Calculated properties

formula; symmetry; case; method; remark; result
Ta2PTe7I2; P1; close pair; MACE-MPA-0+D3(BJ) (machine-learned potential); doubtful; energy of the pair relative to the two isolated defects -0.436 eV
AsNiO4; I4_1md, no. 109; (100) surface, 9.3 Å thin film; GAM; -; largest on-site spin moment 1.018 Bohr magnetons
LaPtCu4; P-6m2; Ag substituting for Pt, 1 in 6; SevenNet-l3i5 (machine-learned potential); -; substitution energy E_sub 1.40 eV
InMgSr3; Cmcm, no. 63; -; SevenNet-l3i5 (machine-learned potential); -; formation energy -0.20 eV atom⁻¹
ordered Mg0.5Zn0.5S; Pmc2_1, no. 26; (010) surface, 13.5 Å thin film; HSE06; -; surface energy σ 0.57 J/m^2
InMnF3; C2/m; (100) surface, 21.6 Å film; HISS; not the ground state; electron affinity 2.63 eV
Ga5InS2Te4; Cm, no. 8; 2D form, thickness of 3 layers; r²SCAN+D4; doubtful; VBM depth below vacuum 5.40 eV
Br2CaH2O2Pb; Cm, no. 8; F_O (3-fold site), sublattice concentration 1/8; SevenNet-l3i5 (machine-learned potential); -; substitution energy E_sub 0.33 eV